First-principles data

Calculations on the (100) surface of SrCsBr3 [Pnma, no. 62] (8.4 Å film) with PET-OMAD-S (machine-learned potential) yield a γ_surf of 0.20 J/m^2. Calculations on the (0001) surface of hexagonal close-packed Pb (8.9 Å film) with MEAM (force field) yield a γ_surf of 0.36 J/m^2. Experimentally, Pb (fcc, Fm-3m) has a mean surface energy of 0.61 J/m² (value for 0 K). With DFT-LDA, we obtain for a freestanding sheet of WTaS2Se2 [Cm, no. 8] (2 layers) a density of electronic states g(E) within roughly 0.2 eV on either side of the Fermi level of 0.537 states/eV per atom. With DFT (PBE), we obtain for a B(N) center (site 3 of 3) in ordered Hf0.2Zr0.8N [R-3m, no. 166] (20% B) a density of electronic states g(E) within roughly 0.4 eV on either side of the Fermi level of 0.342 states/eV per atom.